Computed values

At the MACE-MPA-0 (machine-learned potential) level, Al₂GaIn₃Sb₆ (space group P4̄m2) (biaxial ε∥ = +1%, (001) plane) (remark: without LO-TO splitting) shows a highest Γ-point phonon frequency of 279 1/cm.
According to MACE-MPA-0 (machine-learned potential), AlAsIn₂N₂ (space group Imm2) (remark: without LO-TO splitting) has a highest Γ-point phonon frequency of 650 1/cm.
At the SevenNet-l3i5 (machine-learned potential) level, Hg₄O₇Te (space group F4̄3m) (remark: without LO-TO splitting) shows a highest Γ-point phonon frequency of 554 1/cm.
At the DFT (PBE) level, Al₂As₃Ga₃Sb₂ (space group I4̄m2) (external pressure of 6 GPa) (remark: without LO-TO splitting) shows a highest Γ-point phonon frequency of 380 1/cm.